DFT results

* Sr3La2Al2O11 [No. 15]: HSE computed direct band gap 5.20 eV
* Mn3TlRbTe4 [No. 55]: HSE computed direct band gap 2.12 eV, computed E_gap with SO coupling 1.77 eV